Calculated properties

formula	symmetry	case	functional	result	expt.
ordered LiGaSe0.5S0.5Te	No. 1	-	PET-OMAD-S+D3(BJ) (machine-learned potential)	heat of formation -0.75 eV/atom	-
TiNiSi4	P4/mmm	-1.6% biaxial strain in the (100) plane	SCAN+rVV10	DOS near E_F (about ±0.2 eV) 0.341 states/eV per atom; strain energy per atom 6.776 meV per atom; half-trace of the in-plane stress tensor (compression negative) -5.147 GPa	-
wurtzite cadmium selenide	-	-	GW (G0W0 from PBE)	computed E_gap 1.31 eV	band gap 1.8 eV (hexagonal)
AlSnTe3	No. 162	under biaxial strain of +2% in the (0001) plane	DFT-LDA	strain energy per atom 7.654 meV per atom; half-trace of the in-plane stress tensor (compression negative) 2.001 GPa	-